Formula & Space group & System & Theory & Remark & Energy of substitution [eV] \\
\hline
tetragonal Al$_{5}$Cu$_{4}$Fe & P4/mmm, No. 123 & $\mathrm{Co_{Fe}}$ center, substitution level 1/4 & PET-OMat-S (machine-learned potential) & - & -0.36 \\
hexagonal Mg$_{3}$BN$_{3}$ & - & $\mathrm{Si_{B}}$ center, substitution level 1/8 & PET-OMat-S (machine-learned potential) & - & 2.67 \\
orthorhombic ordered Hf$_{0.5}$Ti$_{0.5}$S$_{2}$ & Cmmm, No. 65 & $\mathrm{Zr_{Hf}}$ center, substitution level 1/4 & vdW-DF-cx & doubtful: it includes the strain energy of another functional's geometry & 0.03 \\
monoclinic LiBO$_{2}$ & - & $\mathrm{Cl_{O}}$ center (4-fold site), substitution level 1/16 & DFT (PBEsol) & - & 4.80 \\